DFT results

Task: estimate the r²SCAN result for P on In's site next to P on In's site in zinc-blende InP (space group F-43m) (charge 0, C1 symmetry, local vibrational mode: the 7th highest of 15 found about its light atoms, mostly of atoms other than the defect's P and P, in a phonon gap) (remark: further local modes may be missing).
Answer: fraction of the mode's kinetic energy on one P atom 2.27 Å from the defect P atom 0.43, fraction of the mode's kinetic energy on one P atom 2.28 Å from the defect P atom 0.15, proportion of the vibrational mode's kinetic energy localised on the phosphorus neighbour with the greater share among the 2 at 2.29 Å from the defect's phosphorus 0.08 and fraction of the mode's kinetic energy on a P atom 2.29 Å from the defect P (smaller fraction of 2 such atoms) 0.07

Q: What does r²SCAN give for a substitutional C impurity at the O site next to a substitutional Ga impurity at the In site in bixbyite indium oxide (charge +2, C1 symmetry, local vibrational mode: the highest of 3 found about its light atoms, an asymmetric O-C-O stretch)?
A: The fractional contribution of the defect's carbon atom to the kinetic energy of the mode is 0.68, the kinetic energy distribution (KED) fraction for the more strongly contributing of 2 O atoms located 1.27 Å from the defect C is 0.16, the fraction of the mode's kinetic energy on an O atom 1.27 Å from the defect's C (smaller fraction of 2 such atoms) is 0.15 and the angle of the mode eigenvector to a ⟨110⟩ axis at the defect's carbon atom is 4 °.

Task: estimate the r²SCAN result for Mg on Si's site next to P on C's site in 4H-SiC (space group P63mc) (4H polytype, charge 0, Cs but nearly C3v symmetry, local vibrational mode: the highest of 4, mostly of atoms other than the defect's Mg) (remark: may lie within the host's longitudinal optical band).
Answer: fraction of the mode's kinetic energy on a C atom 2.02 Å from the defect's Mg atom 0.35 and fraction of the mode's kinetic energy on a C atom 2.03 Å from the defect's Mg atom 0.27

Q: What does r²SCAN give for a substitutional Al impurity at the La site next to a substitutional Ge impurity at the La site in hexagonal lanthanum oxide (space group P-3m1) (charge -3, at a 4-fold site of O, C1 symmetry, local vibrational mode: the 2nd highest of 4, mainly a stretch of O-Al)?
A: The squared amplitude of the normalised mass-weighted eigenvector on one O atom at a distance of 1.79 Å from the defect Al is 0.52, the squared amplitude of the normalised mass-weighted eigenvector on one O atom at a distance of 1.80 Å from the defect Al is 0.23, the fractional contribution of the defect's aluminum atom to the kinetic energy of the mode is 0.19 and the squared amplitude of the normalised mass-weighted eigenvector on one O atom at a distance of 1.75 Å from the defect Al is 0.03.

Task: estimate the r²SCAN result for Ga on As's site next to interstitial Li in zinc-blende GaAs (space group F-43m) (charge -1, C3v symmetry, local vibrational mode: the highest of 3, mainly a stretch of Ga-Li).
Answer: fractional contribution of the defect's lithium atom to the kinetic energy of the mode 0.85, fraction of the mode's kinetic energy on a Ga atom 2.43 Å from the defect's Li atom 0.10 and angle of the mode eigenvector to a ⟨111⟩ axis at the defect's lithium atom 2 °

Q: What does r²SCAN give for a substitutional N impurity at the O site next to a substitutional Sr impurity at the Hf site in ferroelectric orthorhombic hafnium oxide (charge +2, at a 3-fold site of O, C1 symmetry, local vibrational mode: the highest of 2)?
A: The fractional contribution of the defect's nitrogen atom to the kinetic energy of the mode is 0.57, the squared amplitude of the normalised mass-weighted eigenvector on one O atom at a distance of 1.35 Å from the defect N is 0.29 and the squared amplitude of the normalised mass-weighted eigenvector on one O atom at a distance of 1.37 Å from the defect N is 0.13.

Q: What does r²SCAN give for P on Ge's site next to interstitial O in zinc-blende SiGe (space group F-43m) (an ordered alloy, charge +1, Cs symmetry, local vibrational mode: the 5th highest of 7)?
A: The fraction of the mode's kinetic energy on a Si atom 1.60 Å from the defect's O atom is 0.34, the fractional contribution of the defect's phosphorus atom to the kinetic energy of the mode is 0.10, the kinetic energy fraction of the mode localized on the larger contributor of the 2 Si neighbors at 2.37 Å from the defect P is 0.06, the lower of the kinetic energy distribution (KED) fractions for the 2 silicon atoms 2.37 Å from the defect's phosphorus is 0.05, the squared amplitude of the normalized mass-weighted eigenvector on a nearby Ge atom (larger value of 2 such atoms) is 0.04 and the modal KE fraction (nearby Ge, lower value of 2) is 0.04.

Q: What does r²SCAN give for a substitutional Be impurity at the Ga site next to F at an interstitial site in gallium nitride (GaN) (charge 0, C1 symmetry, local vibrational mode: the 2nd highest of 5) (remark: may lie within the host's longitudinal optical band)?
A: The fractional contribution of the defect's beryllium atom to the kinetic energy of the mode is 0.40, the squared amplitude of the normalised mass-weighted eigenvector on one N atom at a distance of 1.74 Å from the defect Be is 0.08, the fractional contribution of the defect's fluorine atom to the kinetic energy of the mode is 0.08, the squared amplitude of the normalised mass-weighted eigenvector on one N atom at a distance of 1.72 Å from the defect Be is 0.07, the squared amplitude of the normalised mass-weighted eigenvector on one N atom at a distance of 1.80 Å from the defect Be is 0.04 and the inclination to the c axis of the motion of the beryllium atom in the defect is 87 °.